| Compound | Case | Theory | Remark | Segregation energy of the defect from the MoSi₂ lattice interior (negative = trapped at the boundary) [eV] |
|---|---|---|---|---|
| diffusion of the interstitial O along the coincidence interface of tetragonal MoSi2(110) with β-Si3N4(0001) | commensurate 3:1 interface supercell, rotated 29.9°, Si₃N₄ strained 3.1%/2.8% | GGA-PBEsol | the same calculation in r2SCAN missed its lab check; an idealized interface; some host atoms leave their sites in the lowest form | -3.53 |
| diffusion of the interstitial B along the (103)[010] symmetric tilt grain boundary in C11b MoSi2 | - | RPBE | not checked against measurements | -0.65 |
| diffusion of the interstitial H along the coincidence interface of tetragonal MoSi2(110) with two sheets of graphene | supercell with 4:13 surface unit cells, rotation angle 13.9°, in-plane strains in graphene of 2.1% and 1.8% | RPBE+D4 | the same calculation in r2SCAN missed its lab check; an idealized interface | -1.04 |
| diffusion of the Si self-interstitial along the coincidence interface of tetragonal MoSi2(110) with N-terminated wurtzite AlN(000-1) | commensurate 4:9 interface supercell, rotated 0.1°, AlN strained -2.8%/-3.1% | GGA-PBEsol | the same calculation in r2SCAN missed its lab check; an idealized interface | -4.83 |
| diffusion of the interstitial H along the coincidence interface of tetragonal MoSi2(110) with Si-terminated 3C-SiC(111) | commensurate 4:9 interface supercell, rotated 0.1°, SiC strained -2%/-2.3% | GGA-PBEsol | the same calculation in r2SCAN missed its lab check; an idealized interface | -1.17 |
| diffusion of the Si self-interstitial along the coincidence interface of tetragonal MoSi2(110) with Ti-terminated TiN(111) | commensurate 4:9 interface supercell, rotated 0.1°, TiN strained 0.9%/0.6% | GGA-PBEsol | the same calculation in r2SCAN missed its lab check; an idealized interface | -1.80 |
| diffusion of the interstitial N along the coincidence interface of tetragonal MoSi2(110) with Ru(0001) | coincidence lattice with 7:19 surface cells, θ = 4.2°, ε(Ru) = 1.6%, 1.3% | GGA-PBEsol | the same calculation in r2SCAN missed its lab check; an idealized interface | -2.40 |